{"formula": "InGaZnO4 (amorphous)", "case": "Zn atom (bonded to 4 O; 3.83 Å from the defect) at an O vacancy (charge +2; the missing O was bonded to 1 In, 1 Ga and 2 Zn; nearest metals Zn at 1.9 Å, Ga at 2.1 Å, Zn at 2.5 Å, In at 3.0 Å and Ga at 3.1 Å)", "xc": "r2SCAN meta-GGA", "remark": "not checked against measurements; a learned potential made the glass; without the cell's charged background, about 0.2 eV higher per unit of positive charge; with the core hole its sign may differ", "Zn 1s binding energy shift without final-state effects, relative to the Zn average in the defect-free film [eV]": -0.24, "initial-state ΔBE(Zn 1s) vs. the same atom without the defect [eV]": -0.29}
{"formula": "α-cristobalite SiO2(101) surface with a single-silanol density of 4.9 nm⁻²", "case": "reaction O-SiH3* + H2O2 → O-SiH2(OOH)* + H2 (co-reactant's ligand exchange; following O-H* + SiH3(NiPr2) → O-SiH3* + HNiPr2; the grafted Si is bonded to one O of the surface), lateral cell area of 1.63 nm²", "xc": "ωB97M-V//r2SCAN+rVV10", "remark": "r2SCAN+rVV10 missed its lab check on barriers; a lower path may exist", "Ea from the adsorbed state [eV]": 1.45, "ETS relative to separated reactants [eV]": 0.80, "reverse activation energy from the adsorbed products [eV]": 1.85}
{"formula": "bimolecular gas-phase exchange MoOCl3 + SiH(CH3)3 → MoH(O)Cl2 + SiCl(CH3)3", "xc": "ωB97M-V//ωB97X-D3(BJ)", "transmission coefficient κ (Eckart tunneling, highest TS, 100 °C)": 1, "transmission coefficient κ (Eckart tunneling, highest TS, 200 °C)": 1, "transmission coefficient κ (Eckart tunneling, highest TS, 300 °C)": 1, "transmission coefficient κ (Eckart tunneling, highest TS, 400 °C)": 1}
{"formula": "interstitial oxygen in amorphous indium gallium zinc oxide (In:Ga:Zn = 4:2:3)", "case": "EF = Ec, μ = ½E(O2), O_a–O_b peroxo species when q = 0, r(O_a–Zn) = 1.91 Å, r(O_a–In) = 2.18 Å, r(O_b–In) = 2.22, 2.28, 2.31 Å", "xc": "HISS", "remark": "a learned potential made the glass; not checked against measurements, and a related check on crystals missed; one site in one model", "defect formation energy, q = 0 [eV]": 0.95, "defect formation energy, q = -2 [eV]": -2.08}
{"formula": "amorphous InGaZnO_x (In/Ga/Zn molar ratio 2/1/2)", "case": "O atom (bonded to 2 In and 2 Ga; 2.94 Å from the defect) at an O vacancy holding two H (charge +2; as one H on metal and a hydroxyl; the missing O was bonded to 1 In, 1 Ga and 2 Zn; nearest metals Zn at 1.8 Å, Zn at 2.0 Å, Ga at 2.2 Å, In at 2.9 Å and Zn at 3.3 Å)", "xc": "LAK on r2SCAN geometries", "remark": "such values missed their lab check; a learned potential made the glass; the sign means little, as η is near 1", "¹⁷O quadrupole coupling constant (C_Q) [MHz]": -1.21}
{"formula": "loss of one H atom from adsorbed CH2CHCHCO to the Ru(0001) surface, leaving CHCHCHCO* and H*", "xc": "r2SCAN+rVV10//rev-vdW-DF2", "remark": "not checked against measurements", "energy change of the surface reaction, each species adsorbed on its own [eV]": -0.44}
{"formula": "Si-I", "case": "complex of Pt on a lattice site and O in an interstitial position, charge -1, spin 1/2, about Cs symmetry, nucleus: O with 2 Si at 1.61 to 1.63 Å, part of the defect, 3.02 Å from the atom with the most spin", "xc": "DD-PBE0 on HSE06 geometries", "remark": "sensitive to the k-mesh", "¹⁷O isotropic hyperfine coupling constant [MHz]": 0.95, "A_dip(¹⁷O) (A∥ = A_iso + 2A_dip) [MHz]": -0.07, "¹⁷O quadrupole coupling constant [MHz]": -5.15, "N↑ − N↓ in the atom's Voronoi cell [electrons]": 0.004}
{"formula": "protonolysis reaction MoO2Br2(g) + HCOOH(g) → MoO2(HCOO)Br(g) + HBr(g)", "xc": "r2SCAN-D4//ωB97X-D3(BJ)", "remark": "the same calculation in ωB97M-V missed its lab check on activation energies", "ΔH‡(298 K) relative to separated reactants on the singlet surface [kJ/mol]": 28.9}
{"formula": "amorphous Si3N4 with surface densities of 4.3 NH2 and 4.3 NH per nm²", "case": "reaction Ru(C6H6)(chd) → Ru(C6H6)* + chd (Ru(C6H6)(chd) = (benzene)(1,3-cyclohexadiene)ruthenium), A = 1.16 nm², P = 10 Pa", "xc": "transition-state theory on r2SCAN+rVV10", "remark": "this method missed its lab check on sticking probabilities; a lower path may exist; an upper limit; from a constrained structure, not a true saddle; its edge-sharing tetrahedra may be unusually reactive; one patch of a glass that a learned potential made; the slab has a lower form; with estimated vibrations", "base-10 logarithm of the per-site net rate in s⁻¹ at 150 °C, assuming no competing reactions": -22.8, "base-10 logarithm of the per-site net rate in s⁻¹ at 250 °C, assuming no competing reactions": -18.6, "base-10 logarithm of the per-site net rate in s⁻¹ at 350 °C, assuming no competing reactions": -15.7, "base-10 logarithm of the per-site net rate in s⁻¹ at 450 °C, assuming no competing reactions": -13.6}
{"formula": "wurtzite ZnO with Na on 16.7% of the cation sites and Al on 16.7% of the cation sites", "case": "stress-free, one quasi-random Zn32Na8Al8O48 cell, uniform polarization reversal through the layered hexagonal structure", "xc": "DFT-LDA", "remark": "the same calculation in r2SCAN+rVV10 missed its lab check; real films switch at far lower fields", "intrinsic coercive field from max. dE/dP along the path, forward switching [MV/cm]": 15.1, "Ec (intrinsic, max. path slope, backward) [MV/cm]": 15.8}
{"formula": "La2B3Cl", "sg": "P-6m2", "case": "DFT-r2SCAN optimised crystal structure", "xc": "r2SCAN+SOC + Boltzmann transport with a constant mean free path", "remark": "not checked against measurements", "three-axis average of the transverse orbital MR at a field-mean free path product of 100 T nm [%]": 3.0, "three-axis average of the transverse orbital MR at a field-mean free path product of 1000 T nm [%]": 83, "orbital LMR at B × MFP = 100 T nm (mean of three axes) [%]": 1.4, "orbital LMR at B × MFP = 1000 T nm (mean of three axes) [%]": 26}
{"formula": "Hf0.5Zr0.5O2 (Pca2₁)", "case": "coherent with the (001) plane of the polar phase at -1% biaxial strain, in its own most stable orientation, one SQS supercell (Hf16Zr16O64)", "xc": "GGA-PBEsol", "remark": "not checked against measurements", "ΔE relative to the polar Pca2_1 film [meV per formula unit]": 0.0}
{"formula": "vacancy of S in free-standing monolayer PdS2 (pentagonal)", "xc": "dielectric-dependent range-separated hybrid r2SCAN", "remark": "such values missed their lab check", "(2−/−) CTL above the VBM [eV]": 2.90, "(2−/−) CTL below the CBM [eV]": -0.14, "Fermi-level position of the -1/-2 charge-state transition, with the vacuum level as zero [eV]": -3.63}
{"formula": "fluorinated bixbyite In2O3(111), with 3.4 F per nm²", "case": "reaction In* + 3 F* + 2 Sn(acac)2(g) → In vacancy + InF(acac)2(g) + 2 SnF(acac)(g) at a top In atom (originally bonded to 3 O and 3 F), 1.78 nm² cell", "xc": "ωB97M-V//r2SCAN+rVV10", "remark": "r2SCAN+rVV10 missed its lab check on which materials etch", "overall reaction energy per removed atom [eV]": 4.96}
{"formula": "monoclinic HfO2", "sg": "P2_1/c", "case": "H in an interstitial position, net spin moment: 1 μB for charge 0, 0 μB for charge -1", "xc": "HSE06 hybrid DFT", "remark": "one charge is never the lowest (negative U); the host also self-traps holes; such energies were too low in their lab check", "vertical transition energy for radiative hole capture, initial charge state -1 [eV]": 1.04, "vertical optical ionization energy, hole to the valence band, initial charge state 0 [eV]": 4.70}
{"formula": "C2H5* fragmentation step giving CH3* + CH2* on a HfN(100) slab with an Hf/N mixed termination", "xc": "harmonic transition-state theory on RPBE//rev-vdW-DF2", "remark": "the program warned about an electronic state", "log10 of the forward rate coefficient in s⁻¹ at 200 °C": -7.2, "log10 of the forward rate coefficient in s⁻¹ at 300 °C": -3.6, "log10 of the forward rate coefficient in s⁻¹ at 400 °C": -1.1, "300 °C reverse rate constant per site at unit coverages, log10(k/s⁻¹)": -2.4}
{"formula": "gallium zinc oxide (amorphous, 1 Ga per 5 Zn)", "case": "H atom (neighbours Zn at 1.71 Å (which has 3 O), Zn at 1.72 Å (3 O); nearest O at 2.60 and 2.62 Å) at an O vacancy holding one H (charge 0; as H on metal; the missing O was bonded to 1 Ga and 3 Zn; nearest metals Ga at 1.7 Å, Zn at 2.0 Å, Zn at 2.0 Å, Zn at 2.2 Å and Zn at 3.1 Å)", "xc": "LAK on r2SCAN geometries", "remark": "not checked against measurements; a learned potential made the glass; this form is never the stable one in HSE06", "isotropic hyperfine constant A_iso of ¹H [MHz]": 79.4, "smallest-magnitude principal value of the ¹H hyperfine tensor [MHz]": 76.1, "A_mid(¹H) (hyperfine principal value of intermediate magnitude) [MHz]": 76.2, "¹H A-tensor principal value (largest by absolute value) [MHz]": 85.8}
{"formula": "ring-opening step cyclo[CH(O)CHCHCHCH]* -> CHCHCHCHCHO* on the Rh(111) surface", "xc": "rev-vdW-DF2", "remark": "not checked against measurements", "energy change of the surface reaction, each species adsorbed on its own [eV]": -0.40}
{"formula": "bare molybdenum(110)", "case": "reaction MoF6 → MoF4* + F* + F* (in which further bonds part too), A = 1.12 nm², P = 10 Pa", "xc": "transition-state theory on rev-vdW-DF2//r2SCAN+rVV10", "remark": "this method missed its lab check on sticking probabilities; with estimated vibrations", "common logarithm of the forward reaction rate coefficient (per second, from the adsorbed state) at 250 °C": 11.9}
{"formula": "gas-phase dissociative ionization e⁻ + Ru(CO)4(NMe3) → Ru(CO)3(NMe3)⁺ + CO + 2 e⁻", "xc": "ωB97M-V//ωB97X-D3(BJ)", "remark": "not checked against measurements; far from the other functionals", "thermochemical reaction threshold ΔE(0 K) [eV]": 7.47}
{"formula": "gaseous YH2(OH)⁻", "case": "doublet, anion of: dihydrido(hydroxo)yttrium", "xc": "ωB97X-D3(BJ)", "Y Hirshfeld charge [e]": -0.03, "stockholder (Hirshfeld) charge on each H atom attached solely to the central Y [e]": -0.31, "Hirshfeld partial charge of the OH fragment [e]": -0.35, "Hirshfeld spin population on the Y atom": 0.95, "Hirshfeld spin population on each terminal H atom bonded to the central Y": 0.02, "Hirshfeld fragment spin population ρ_spin of the hydroxo ligand": 0.01}
{"formula": "C_i at the 52.2° Σ75 (3 -4 0)/(2 -11 10) asymmetric GB in NiAl (CsCl type)", "case": "rank 1 among 108 sites, lowest MLIP energy first, solute density 0.81 nm⁻²", "xc": "GGA-PBEsol", "remark": "not checked against measurements; may depend on the cell's size", "E(segregated) − E(most stable site in bulk NiAl) [eV]": -1.97}
{"formula": "PtIn2", "sg": "Fm-3m", "case": "DFT-r2SCAN optimised crystal structure", "xc": "PBEsol + Boltzmann transport with a constant mean free path", "remark": "not checked against measurements", "three-axis average of the transverse orbital MR at a field-mean free path product of 100 T nm [%]": 0.45, "three-axis average of the transverse orbital MR at a field-mean free path product of 1000 T nm [%]": 17, "orbital LMR at B × MFP = 100 T nm (mean of three axes) [%]": 0.23, "orbital LMR at B × MFP = 1000 T nm (mean of three axes) [%]": 10}
{"formula": "[Fe(H3SiO4)(H2O)5]²⁺(aq) ⇌ [Fe(H3SiO4)(OH)(H2O)4]⁺(aq) + H⁺(aq)", "case": "ligand, in any protonation state: silicate", "xc": "ωB97M-V/SMD//B3LYP-D4 with no outer waters and a literature proton hydration energy", "remark": "this method missed its lab check; the method's mean absolute error on like measurements is 4.1 log units", "pK_a at 25 °C": -2.2, "standard Gibbs energy of reaction (ΔrG°) at 25 °C [kJ/mol]": -12.4}
{"formula": "bare RuAl(110)", "case": "surface Al atom (bonded to 6 Ru and 4 Al, and to As of the adsorbate; level with the adsorbate-free surface's top heavy atom) beside reacted AsH3 (split into AsH (on Al and Ru) and 2 × H (on Ru)), coverage 1.00 per nm²", "xc": "PBEsol ΔSCF on r2SCAN+rVV10 geometries", "remark": "its lab check passed, but had no case like this; its calibration, in a metal, may not carry over; other products may be lower", "Al 2p3/2 XPS peak position on a Fermi-referenced binding-energy scale calibrated with one measured line [eV]": 72.09}
{"formula": "zinc-blende GaAs", "sg": "F-43m", "case": "Mg on the Ga site, charge state -1, free-carrier scattering neglected, defect concentration 1 × 10²⁰ cm⁻³, T = 300 K, RTA", "xc": "r2SCAN + T-matrix and Boltzmann transport", "remark": "this method missed its lab check on dopants that give free carriers; the defect's scattering is probably a little low", "phonon frequency at 50% thermal conductivity accumulation [THz]": 1.6, "MFP below which phonons contribute 50% of the lattice thermal conductivity [nm]": 180}
{"formula": "amorphous In-Ga-Zn oxide (In:Ga:Zn = 1:1:2)", "case": "In atom (with a share of the trapped electrons; neighbours O at 2.16, 2.18, 2.19 and 2.38 Å; nearest metal In at 2.86 Å; 2.07 Å from the defect) at an O vacancy holding one H (charge -1; as H on metal; the missing O was bonded to 1 In, 1 Ga and 2 Zn; nearest metals In at 1.7 Å, In at 2.1 Å, Zn at 2.2 Å, Ga at 2.7 Å and Zn at 3.2 Å)", "xc": "r2SCAN meta-GGA", "remark": "not checked against measurements; a learned potential made the glass; metals trap two of the electrons, and in HSE06 such forms are almost never as stable as charge +1; includes a lasting rearrangement of the glass; without the cell's charged background, about 0.2 eV higher per unit of positive charge; with the core hole its sign may differ", "In 1s binding energy shift without final-state effects, relative to the In average in the defect-free film [eV]": 0.17, "initial-state ΔBE(In 1s) vs. the same atom without the defect [eV]": 0.25}
{"formula": "Sn_Si defect in the topmost plane of the Si-terminated (111) surface of NiSi2", "xc": "BEEF-vdW on rescaled rev-vdW-DF2 geometries", "remark": "the same calculation in rev-vdW-DF2 missed its lab check on pure metals", "ΔE_sub for host + α-Sn(s) → Sn-substituted host + Si(s) [eV]": -0.33, "E_segr from a like site at 4.6 Å depth to this site (negative if exothermic) [eV]": -1.59}
{"formula": "CH3NC(a) → CH2NC(a) + H(a) on the (110) face of CsCl-prototype RuSi terminated by both Ru and Si", "xc": "harmonic transition-state theory on optB88-vdW//rev-vdW-DF2", "remark": "the same calculation in rev-vdW-DF2 missed its lab check on barriers", "log10 of the forward rate coefficient in s⁻¹ at 200 °C": -3.0, "log10 of the forward rate coefficient in s⁻¹ at 300 °C": -0.7, "log10 of the forward rate coefficient in s⁻¹ at 400 °C": 0.9, "300 °C reverse rate constant per site at unit coverages, log10(k/s⁻¹)": 7.6}
{"formula": "clean (110) surface of tungsten", "case": "B atom (in BH2; bonded to 2 H, and to 4 W of the surface) of reacted B2H6 (split into BH3 (on W), BH2 (on W) and H (on W)), coverage 0.88 × 10¹⁴ cm⁻²", "xc": "r2SCAN on r2SCAN+rVV10 geometries", "remark": "other products may be lower", "net Bader charge of the boron atom in the ground state [e]": 0.46, "final-state Bader charge of B, including the core-hole charge [e]": -0.85, "adsorbate Bader electron gain in the core-hole state (overstates charge transfer)": 1.17}
{"formula": "reaction Ti(N(CH3)2)4* → Ti(N(CH3)2)3* + N(CH3)2* on Si-terminated C49-TiSi2(021) (axes a < c < b)", "xc": "RPBE//rev-vdW-DF2", "remark": "this method puts whole depositions too far uphill", "energy change of the surface reaction, each species adsorbed on its own [eV]": -1.08}
{"formula": "gallium zinc oxide (amorphous, 1 Ga per 1 Zn)", "case": "H atom (neighbours Zn at 1.76 Å (which has 4 O), Zn at 1.89 Å (4 O); nearest O at 2.27 and 2.30 Å) with the most spin in its sphere at interstitial H (charge 0; as H on metal; nearest metals Zn at 1.8 Å, Zn at 1.9 Å, Ga at 2.5 Å, Ga at 3.2 Å and Zn at 3.5 Å)", "xc": "r2SCAN meta-GGA", "remark": "a learned potential made the glass; the structure isn't a minimum in HSE06; this form is never the stable one in HSE06", "isotropic hyperfine constant A_iso of ¹H [MHz]": 814, "smallest-magnitude principal value of the ¹H hyperfine tensor [MHz]": 811, "A_mid(¹H) (hyperfine principal value of intermediate magnitude) [MHz]": 814, "¹H A-tensor principal value (largest by absolute value) [MHz]": 816}